Calculated properties

Q: What does r2SCAN meta-GGA give for Y4As3 (R-3m)?
A: The volume is 26.8 Å³/atom.

Task: estimate the r²SCAN+U+rVV10 result for Li₃Mn₂Cl₈ (P2/c) (temperature: 300).
Answer: share of the heat-carrying phonons' scattering that is by four-phonon collisions at 300 K by the Boltzmann equation in r2SCAN+U 13.9 % and free path beyond which half of the heat is carried at 300 K by the Boltzmann equation in r2SCAN+U 9.1 nm

Task: estimate the Boltzmann equation in r²SCAN result for LaInO (P4/nmm) (temperature: 300).
Answer: mean width of the phonons, as a share of their frequency, at 300 K by the Boltzmann equation in r2SCAN 6.60 % and share of the lattice thermal conductivity that is tunnelling between modes at 300 K by the Boltzmann equation in r2SCAN 4.00 %

Task: estimate the linear response in r²SCAN result for Sc3AsSe2 (C2/c).
Answer: electron-phonon coupling λ 0.35

Task: estimate the r²SCAN+U with the gap of HSE06, with independent particles result for ZnNiAs₂O₇ (P2₁/c).
Answer: film's extinction coefficient k at 193 nm 0.40 and film's refractive index n at 193 nm 2.16

Task: estimate the r2SCAN meta-GGA result for double perovskite Ba₂InSbO₆.
Answer: lattice thermal conductivity in its best direction at 300 K by the Boltzmann equation in r2SCAN 5.27 W/(m K)

Task: estimate the r²SCAN+rVV10 result for the (111) surface plane of Ba₂AuBi (Fm3̄m).
Answer: ionization energy 2.90 eV

Q: What does r²SCAN+rVV10 give for KHfTe2 (R-3m) (no spin)?
A: The volume is 30.4 Å³/atom.

Task: estimate the DD-RSH-CAM with spin-orbit coupling result for WO₃ (P2₁/c).
Answer: calculated band gap 3.94 eV
Experiment gives WO3 (monoclinic, P21/c) a band gap of 2.8 eV.

Task: estimate the anisotropic Eliashberg theory in r²SCAN result for ZrGe (Cmcm) (spin-orbit: if heavy).
Answer: superconducting temperature by anisotropic Eliashberg theory in r2SCAN, with any correction for spin-orbit coupling 0.0 K

Task: estimate the B3LYP result for MgBeGe₂As₄ (I4̄).
Answer: calculated band gap 1.50 eV

Q: What does r²SCAN+rVV10 give for LiAcBi (P4/nmm)?
A: The energy of formation is -0.88 eV/atom.